Computed values

At the hybrid DFT (HSE06) level, PdMn3B2 (space group Fmm2) shows a calculated energy gap of 0.00 eV.